Formula	Case	Method	Remark	Result
c-Si (Fd-3m) at a substitutional Bi doping level of 9.2×10²⁰ cm⁻³ (atomic fraction 1.85%)	periodic dopants in charge state q = 0, undoped lattice parameters from r2SCAN, w/o SOC	DFT-r2SCAN	not checked against measurements	Fermi level above the conduction band edge (undoped host with as many electrons in jellium) 0.260 eV
SnO2 (P42/mnm) doped on the Sn site at an atomic ratio Nb/(Nb+Sn) of 6.25% (1.7×10²¹ cm⁻³)	periodic dopants in charge state q = 0, undoped lattice parameters from r2SCAN, w/o SOC	DFT-r2SCAN	not checked against measurements; dopant states pin the Fermi level, so the carrier count is an estimate	Fermi level above the conduction band edge (undoped host with as many electrons in rigid bands) 0.658 eV; density of states at the Fermi level (undoped host with as many electrons in rigid bands) 8.8e+20 per eV per cm³
Ti-doped ZnO (P63mc, 6.25% of Zn sites substituted, 2.6×10²¹ cm⁻³)	periodic dopants in charge state q = 0, undoped lattice parameters from r2SCAN, w/o SOC	TASK on r²SCAN geometries	not checked against measurements; dopant states pin the Fermi level, so the carrier count is an estimate	Fermi level above the conduction band edge (undoped host with as many electrons in rigid bands) 1.524 eV; density of states at the Fermi level (undoped host with as many electrons in rigid bands) 2.8e+21 per eV per cm³
GaAs (F-43m) with Ge on 1.56% of the Ga sites (3.4×10²⁰ cm⁻³)	periodic array of neutral dopants, at the undoped r2SCAN lattice, no spin-orbit coupling	LAK on r²SCAN geometries	not checked against measurements	Fermi level above the conduction band edge (undoped host with as many electrons in rigid bands) 0.479 eV; density of states at the Fermi level (undoped host with as many electrons in rigid bands) 2.5e+21 per eV per cm³
InGaZnO4 (R3m) with Ge on 6.25% of the In sites (7.7×10²⁰ cm⁻³)	crystal with Ga and Zn in separate layers, periodic array of neutral dopants, at the undoped r2SCAN lattice, no spin-orbit coupling	LAK on r²SCAN geometries	not checked against measurements	Fermi level above the conduction band edge 0.967 eV
Sb-substituted 3C-SiC (F-43m) at a doping level of 3.0×10²¹ atoms/cm³ (6.25% of Si lattice positions)	periodic dopants in charge state q = 0, undoped lattice parameters from r2SCAN, w/o SOC	LAK on r²SCAN geometries	not checked against measurements	Fermi level above the conduction band edge (undoped host with as many electrons in jellium) 0.952 eV
Sb-doped 4H-SiC (P6₃mc, 0.781% of Si sites substituted, 3.8×10²⁰ cm⁻³)	neutral dopant in a periodic supercell, hexagonal site with 4 C neighbors, undoped r2SCAN lattice parameters, 3m site symmetry, without SOC	TASK on r²SCAN geometries	not checked against measurements; another form is close in energy, and other methods may prefer it	Fermi level above the conduction band edge (undoped host with as many electrons in jellium) 0.246 eV
SnO2 (P42/mnm) doped on the O site at an atomic ratio F/(F+O) of 2.08% (1.1×10²¹ cm⁻³)	periodic dopants in charge state q = 0, undoped lattice parameters from r2SCAN, w/o SOC	TASK on r²SCAN geometries	not checked against measurements	Fermi level above the conduction band edge (undoped host with as many electrons in jellium) 1.215 eV